trigonal Co₂Ga₂Ge in P3̄m1 by r2SCAN+rVV10, from the Fermi surface => average plasma frequency 4.75 eV
tetragonal Ga₄Sb₂SnTe in I4̄2m by HSEsol => calculated lowest direct bandgap 0.81 eV, calculated fundamental gap including spin–orbit effects 0.57 eV, crystal density 5.59 g cm⁻³, energy relative to the most stable decomposition products 19 meV/atom
monoclinic Cl₄N₃Sb(101) surface in P2₁/c by r2SCAN+rVV10 => surface energy σ 0.11 J m-2
rhombohedral CCaN₂ in R3̄m by r2SCANh, of the electrons alone, at long wavelengths => birefringence 0.448, refractive index n 1.765
monoclinic S₂Y in P2₁/c by DFT-r2SCAN => volume per atom 20.2 Å3/atom
trigonal HfTe₂Tl(101̄2) surface in P3̄m1 by DFT-r2SCAN => E_vac − EF 3.74 eV
cubic Cd₃S₄Zn in P4̄3m by a fit to the RPA's screening (on r2SCAN's bands) => screening parameter μ 1.25 Å⁻¹
HfTa2C3 in Immm, (103) surface by DFT-r2SCAN => surface energy σ 1.78 J m-2
LaFeRhSi2 in P4/nmm, no spin by DFT-r2SCAN => crystal density 6.92 g cm⁻³, atomisation energy per atom 5.46 eV per atom, Fermi-level density of states 0.522 per eV per atom
hexagonal AsCaRh₆Si₃ in P6̄m2 by DFT-r2SCAN => shear modulus 87 GPa, tensile modulus 228 GPa
trigonal In₃PdSr₂ in P3m1 by DFT-r2SCAN => enthalpy of formation -0.59 eV per atom
tetragonal GdLiMo₂O₈ in I4̄ by r2SCAN+U, with HSE06's ε∞ => highest optical phonon frequency for q → 0 including the nonanalytic term 921 cm⁻¹, refractive index for light polarised along the slowest principal axis 1.98
monoclinic CdO₆Pb₂Te in C2/c by r2SCAN with the gap of HSE06, with independent particles => imaginary part of the film's refractive index at 633 nm 0.00, thin-film refractive index (n) at λ = 633 nm 2.29
triclinic Cl₂ITi in P1̄ by Boltzmann equation in r2SCAN+U+rVV10 (remark: without scattering by spins) => r2SCAN+U BTE phonon thermal conductivity κph in the direction of poorest heat conduction at room temperature 0.58 W/m-K, ratio of κph along the most conductive direction to that along the least conductive (300 K, Boltzmann equation, r²SCAN+U) 5.30, orientation-averaged phonon thermal conductivity at room temperature calculated with vdW-corrected r²SCAN+U 2.01 W/m-K
MgO₃Si ilmenite by DFT-r2SCAN => crystal density 3.81 g cm⁻³, energy relative to the most stable decomposition products 111 meV/atom, atomisation energy per atom 5.92 eV per atom; vs experiment: density = 3.795 g/cm³ (ilmenite structure, 298 K)
thortveitite (O₇Sc₂Si₂) in C2/m by r2SCAN, on the structure from HSE06 => ion-clamped dielectric constant from the r2SCAN meta-GGA 3.33